Simulation summary

[ωB97M-V//r²SCAN+rVV10] methylated amorphous SiO2 (a model of SiOCH), with 2.8 Si-CH3 and 1.4 OH per nm², reaction O-H* + Si(nPr)(OMe)3 → O-Si(nPr)(OMe)2* + MeOH (Si(nPr)(OMe)3 = trimethoxy(propyl)silane), 1.45 nm² cell (remark: r2SCAN+rVV10 missed its lab check on barriers; one patch of a glass that a learned potential made; the saddle covers only part of the step; the slab may have a lower form): activation barrier (from the adsorbed state) = 1.19 eV, transition-state energy (relative to the separated reactants) = 0.14 eV